First-principles data

We ran r2SCAN on a Zn atom (bonded to 5 O; 3.39 Å from the defect) at interstitial H (charge -1; as H on metal; nearest metals In at 1.9 Å, Ga at 2.0 Å, Zn at 2.6 Å, Ga at 3.1 Å and Zn at 3.4 Å) in amorphous InGaZnO4 (a-InGaZnO4) (remark: not checked against measurements; a learned potential made the glass; usually not the lowest form at this charge; without the cell's charged background, about 0.2 eV higher per unit of positive charge; with the core hole its sign may differ) and found that its Zn 1s XPS binding energy shift (initial-state approximation) referenced to the mean of all Zn sites in the defect-free film is -0.11 eV and its defect-induced initial-state shift in the Zn 1s binding energy of the same atom is 0.12 eV.